Computed values

When a free-standing (001) film of 6 cation layers cut from monoclinic (P21/c) ZrO2 (2×1 cell, bare, doped with 1 Sr for Zr and 1 O vacancy per 54 Å² cell, dopants in the outermost cation layer) is calculated with PBEsol on r2SCAN+rVV10 geometries (remark: not checked against measurements), the solution energy (taking up rock-salt SrO and giving off monoclinic ZrO2) is -1.040 eV per Sr and the change on doping in the vacuum-level step (face near the dopants minus far face) is -1.69 eV.